Calculated properties

With r²SCAN, we obtain for Pb2Sb2O7 (P3121) a magnetic moment per atom of 0.00 μ_B/atom.